Computed values

Within GGA-PBEsol, half-Heusler ScPdSb is found to have an a of 6.288 Å, a density of 7.298 g/cc, a ⟨d_NN⟩ of 2.723 Å and a minimum nearest-neighbour distance of 2.723 Å.
Experimentally, Fe2SiO4 (Fd-3m) has a = 8.235 Å (spinel). γ-iron orthosilicate (#227) was studied in GGA-PBE, where its a equals 8.253 Å.
Within LDA, GeSiN2O (#8) is found to have an a of 5.607 Å, a b-axis lattice constant of 9.058 Å, a cell parameter along the c axis of 4.967 Å, a density of 3.811 g/cc, a ⟨d_NN⟩ of 1.702 Å and an angle β between the conventional lattice vectors a and c of 90.49 degrees.
Within GGA-PBE, Ga substituting for Cu in CuTi2S4 (I41/amd) (1 in 4) is found to have an a of 7.112 Å, a cell parameter along the c axis of 10.05 Å, a mean distance between the dopant and its 4 nearest neighbours of 2.301 Å and a ΔV/V (per-atom volumes) of 1.092 %.